DFT results

## ScCoC (scandium cobalt carbide) (C2/m, No. 12)
DFT (r2SCAN) results
unscreened Drude ħω_p: 3.32 eV
minimum unscreened plasma energy over polarizations: 2.26 eV
first (lowest) plasmon energy: 10.64 eV
opaque-surface solar absorptance α_sol: 47 %
luminous transmittance of a 10 nm thick film: 25 %
spectral extent of optical hyperbolicity: 0.00 eV

## calcium ruthenium trioxide (CaRuO3) (R-3c, No. 167)
DFT (r2SCAN) results
unscreened Drude ħω_p: 2.60 eV
first (lowest) plasmon energy: 1.34 eV
transparency bandwidth above the plasmon resonance: 0.41 eV
opaque-surface solar absorptance α_sol: 67 %
luminous transmittance of a 10 nm thick film: 69 %
spectral extent of optical hyperbolicity: 0.00 eV

## Sb2AsSe (Cm, No. 8)
r2SCAN+rVV10 results
unscreened Drude ħω_p: 5.27 eV
minimum unscreened plasma energy over polarizations: 4.53 eV
first (lowest) plasmon energy: 17.04 eV
negative of the ratio of the real to the imaginary part of the permittivity at 633 nm: 0.22
opaque-surface solar absorptance α_sol: 36 %
luminous transmittance of a 10 nm thick film: 18 %

## Rh4Zn2SnGe (rhodium zinc tin germanide) (P4/mmm, No. 123)
DFT (r2SCAN) results
unscreened Drude ħω_p: 5.16 eV
minimum unscreened plasma energy over polarizations: 4.75 eV
first (lowest) plasmon energy: 18.61 eV
opaque-surface solar absorptance α_sol: 45 %
luminous transmittance of a 10 nm thick film: 29 %
spectral extent of optical hyperbolicity: 0.00 eV

## ZnIn4Ga5 (C2)
DFT (r2SCAN) results
unscreened Drude ħω_p: 6.85 eV
minimum unscreened plasma energy over polarizations: 6.34 eV
first (lowest) plasmon energy: 12.42 eV
negative of the ratio of the real to the imaginary part of the permittivity at 633 nm: 1.8
opaque-surface solar absorptance α_sol: 13 %
luminous transmittance of a 10 nm thick film: 11 %

## Zn-Ga-Al compound Zn4Ga2Al (R-3m, No. 166)
DFT (r2SCAN) results
unscreened Drude ħω_p: 9.42 eV
minimum unscreened plasma energy over polarizations: 9.08 eV
first (lowest) plasmon energy: 13.57 eV
negative of the ratio of the real to the imaginary part of the permittivity at 633 nm: 1.8
opaque-surface solar absorptance α_sol: 12 %
luminous transmittance of a 10 nm thick film: 9 %

## Sc-Fe-Ru compound ScFe4Ru (F-43m, No. 216)
DFT (r2SCAN) results
unscreened Drude ħω_p: 2.79 eV
first (lowest) plasmon energy: 9.41 eV
negative of the ratio of the real to the imaginary part of the permittivity at 633 nm: 0.20
opaque-surface solar absorptance α_sol: 39 %
luminous transmittance of a 10 nm thick film: 19 %
absorptive part ε_2 of the interband dielectric function averaged from 800 to 2500 nm: 47

## Mn-Ni-Al compound Mn3Ni4Al (I4/mmm, No. 139)
DFT (r2SCAN) results
unscreened Drude ħω_p: 5.95 eV
minimum unscreened plasma energy over polarizations: 5.60 eV
first (lowest) plasmon energy: 15.00 eV
negative of the ratio of the real to the imaginary part of the permittivity at 633 nm: 0.08
opaque-surface solar absorptance α_sol: 41 %
luminous transmittance of a 10 nm thick film: 34 %

## Sr-Pd-Al-Sn compound Sr2Pd4AlSn3 (P-4m2, No. 115)
DFT (r2SCAN) results
unscreened Drude ħω_p: 4.90 eV
minimum unscreened plasma energy over polarizations: 3.97 eV
first (lowest) plasmon energy: 12.06 eV
negative of the ratio of the real to the imaginary part of the permittivity at 633 nm: 0.90
opaque-surface solar absorptance α_sol: 32 %
luminous transmittance of a 10 nm thick film: 43 %

## Zr-Ni compound Zr3Ni (P4/mmm, No. 123)
DFT (r2SCAN) results
unscreened Drude ħω_p: 4.06 eV
minimum unscreened plasma energy over polarizations: 3.86 eV
first (lowest) plasmon energy: 16.79 eV
negative of the ratio of the real to the imaginary part of the permittivity at 633 nm: 0.46
opaque-surface solar absorptance α_sol: 35 %
luminous transmittance of a 10 nm thick film: 23 %

## La2Rh3CuSn4 (P-4m2)
DFT (r2SCAN) results
unscreened Drude ħω_p: 4.22 eV
minimum unscreened plasma energy over polarizations: 2.75 eV
first (lowest) plasmon energy: 13.28 eV
negative of the ratio of the real to the imaginary part of the permittivity at 633 nm: 0.17
opaque-surface solar absorptance α_sol: 42 %
luminous transmittance of a 10 nm thick film: 37 %

## La3PdPt2Pb3 (P-62m)
DFT (r2SCAN) results
unscreened Drude ħω_p: 2.65 eV
minimum unscreened plasma energy over polarizations: 2.26 eV
first (lowest) plasmon energy: 12.61 eV
negative of the ratio of the real to the imaginary part of the permittivity at 633 nm: 0.08
opaque-surface solar absorptance α_sol: 44 %
luminous transmittance of a 10 nm thick film: 26 %